Compound & Space group & System & Theory & Remark & Result & expt. \\
\hline
ordered In0.5Ga0.25Al0.25N & P3m1 & P3m1 atomic arrangement with 10% mixed pairs & PET-OMAD-S (machine-learned potential) & - & enthalpy of formation -0.44 eV/atom & - \\
BiSbSeTe2 & R3m & - & DFT (PBE) & doubtful: it includes the strain energy of another functional's geometry & enthalpy of formation -0.23 eV/atom & - \\
YAlO3 & R32 & - & DFT (PBE) & doubtful: it includes the strain energy of another functional's geometry & enthalpy of formation -3.09 eV/atom & YAlO3 (perovskite, Pnma): formation enthalpy -1813.4 kJ/mol (298 K) \\
K2Li3GaO4 & P2_1/c & ε_biax = +0.8% in the (001) plane & DFT (PBE) & - & E_strain 0.350 meV atom⁻¹; mean in-plane stress σ∥ (positive = tensile) 0.761 GPa & - \\
ordered Ba0.5Sr0.5TiO3 & Pm & uniaxial strain ∥ [100]: +1.5% & DFT (PBE) & - & electron effective mass 0.75 mₑ & - \\
ordered Sn0.5Si2Ge1.5C & Cm & under uniaxial strain of +2% in the [001] direction, other dimensions fixed & SevenNet-l3i5 (machine-learned potential) & - & E_strain 3.521 meV atom⁻¹; uniaxial stress (tension positive) 3.152 GPa & - \\
ordered Hf0.5Zr0.25Ti0.25O2 & P-42m & uniaxial strain ∥ [100]: -0.75% & DFT-LDA & doubtful & electron effective mass 1.96 mₑ & - \\
MoRu2 & Fd-3m & - & DFT (PBE) & - & enthalpy of formation 0.31 eV/atom & - \\
carbon & Fd-3m & ε_biax = +0.75% in the (111) plane & DFT (PBEsol) & - & E_strain 2.181 meV atom⁻¹; mean in-plane stress σ∥ (positive = tensile) 9.259 GPa & - \\
NbSiC2 & P3m1 & - & DFT (PBE) & - & compression modulus 194 GPa & - \\
HfNiGe & F-43m & ε_biax = -1% in the (001) plane & DFT (PBEsol) & without LO-TO splitting & highest phonon wavenumber at q = 0 (without LO–TO splitting) 256 cm-1 & - \\
HfGe2SiO8 & C222 & - & MACE-MPA-0 (machine-learned potential) & - & minimum optical phonon frequency ω_min at the Γ point (imaginary modes negative) 106.8 cm-1 & - \\
AuAg & Fd-3m & - & DFT (PBE) & - & calculated E_gap 0.00 eV & - \\
ordered Sn0.5Ge2.5N4 & F-43m & - & DFT (PBE) & - & calculated E_gap 1.38 eV & - \\
cobalt(II) fluoride & P4_2/mnm & ε_biax = -3.6% in the (001) plane & r2SCAN meta-GGA & - & strain component in the direction normal to (001) 3.369 % & - \\
Y2ScInN4 & R3m & - & DFT (PBEsol) & - & compression modulus 180 GPa & - \\
GeScSbS4 & I-4m2 & - & PET-MAD-S 1.6 (machine-learned potential) & without LO-TO splitting & highest phonon wavenumber at q = 0 (without LO–TO splitting) 307 cm-1 & - \\
In2PAs & R3m & - & GFN1-xTB (tight binding) & - & volume per atom 27.3 Å³/atom & - \\
ordered Mg0.5Zn0.5O & R-3m & R-3m atomic arrangement with 12% mixed pairs & rigid-ion Morse (force field) & - & volume per atom 9.3 Å³/atom & - \\
WMoO4 & Cm & - & rev-vdW-DF2 & - & hole eff. mass (directional harmonic avg.) 0.473 mₑ & - \\
Ca2NI & R-3m & - & HSE06@PBE & - & calculated smallest valence-to-conduction band gap at the same k-point 3.590 eV & - \\
BaCoCrF7 & C2/c & - & r2SCAN meta-GGA & - & highest spin magnetic moment among all atomic sites 2.860 μ_B & - \\
InGa2As2Sb & P3m1 & - & MACE-MPA-0 (machine-learned potential) & without LO-TO splitting & highest phonon wavenumber at q = 0 (without LO–TO splitting) 230 cm-1 & - \\
Cd8S7Se & P3m1 & +3% uniaxial strain along [1-100] & Stillinger-Weber (force field) & - & volume per atom 25.6 Å³/atom & - \\